When a neutral W-on-Ru antisite in NbWRuCo5 (space group Pmm2) (32-atom cell) is calculated with HSE06, the density of states within about 0.4 eV of the Fermi energy is 0.421 states/eV per atom.
We ran HSEsol on tetragonal Pt2Si (remark: doubtful) and found that its density of states within about 0.4 eV of the Fermi energy is 0.211 states/eV per atom.
When a neutral copper-site vacancy (V_Cu) in Cu2NiMn (space group No. 123) (32-atom cell) is calculated with r2SCAN, the density of states within about 0.4 eV of the Fermi energy is 0.310 states/eV per atom, the spin polarization near EF is -6.07 %, the net spin magnetization integrated over the cell is 37.89 μ_B and the largest atomic spin magnetic moment is 3.966 μ_B.
When a neutral nitrogen-site vacancy (V_N) (site 4 of 6) in Ga4N3As (space group No. 6) (32-atom cell) is calculated with PBEsol, the density of states within about 0.4 eV of the Fermi energy is 0.123 states/eV per atom.
We ran r2SCAN on sulfur on the nitrogen site (S_N) (site 3 of 4) in ordered Hf0.875Zr0.125N (space group No. 2) (1 in 16) and found that its density of states within about 0.4 eV of the Fermi energy is 0.300 states/eV per atom.
When phosphorus on the arsenic site (P_As) (site 1 of 3) in CuZr2As4 (space group No. 115) (1 in 16) is calculated with HSE06, the density of states within about 0.4 eV of the Fermi energy is 0.185 states/eV per atom.
When the neutral phosphorus self-interstitial (P_i) in PdBaP (space group No. 198) (24-atom cell) is calculated with OFR2, the density of states within about 0.4 eV of the Fermi energy is 0.430 states/eV per atom.
When Fe4NiGa2 (space group C2/m) is calculated with r2SCAN, the density of states within about 0.4 eV of the Fermi energy is 0.551 states/eV per atom, the spin polarization near EF is -31.97 % and the largest atomic spin magnetic moment is 2.626 μ_B.
We ran r2SCAN on Ti6CuGa2 (space group P-62m) and found that its density of states within about 0.4 eV of the Fermi energy is 1.048 states/eV per atom.
When aluminum on the zinc site (Al_Zn) in ZnTi4N3 (space group No. 194) (25% Al) is calculated with r2SCAN+D3(BJ)-ATM, the density of states within about 0.4 eV of the Fermi energy is 0.401 states/eV per atom.
We ran r2SCAN on silver on the palladium site (Ag_Pd) (site 3 of 4) in keithconnite (Pd20Te7) (1 in 20) and found that its density of states within about 0.4 eV of the Fermi energy is 0.427 states/eV per atom.
When SnNi8Sc3 (space group No. 8) is calculated with HSE06, the density of states within about 0.4 eV of the Fermi energy is 0.571 states/eV per atom.
We ran r2SCAN on silicon on the carbon site (Si_C) (next to 3 Nb and 2 Ta) in ordered Ta0.5Nb0.5C (space group No. 187) (1 in 16) (remark: doubtful) and found that its density of states within about 0.4 eV of the Fermi energy is 0.364 states/eV per atom.
We ran r2SCAN on a neutral iron-site vacancy (V_Fe) (site 1 of 4) in Al3Fe8Sc (space group No. 156) (36-atom cell) and found that its density of states within about 0.4 eV of the Fermi energy is 0.669 states/eV per atom, its spin polarization near EF is -33.35 %, its net spin magnetization integrated over the cell is 52.9 μ_B and its largest atomic spin magnetic moment is 2.730 μ_B.
When antimony on the silicon site (Sb_Si) (6-fold site) in MoTaSi (space group No. 189) (1 in 9) is calculated with HSE06, the density of states within about 0.4 eV of the Fermi energy is 0.229 states/eV per atom.
When Sn4Ga2In5 (space group No. 12) is calculated with PBEsol, the density of states within about 0.4 eV of the Fermi energy is 0.448 states/eV per atom.